Computed values

PBEsol run on Ru4WTi3 in R-3m, (11-20) face, 10.8 Å thick film finished: E_surf = 2.49 J/m²
r2SCAN run on Ga4NPAs2 in I-42m, (100) face, 5.3 Å thick film finished: E_surf = 1.10 J/m²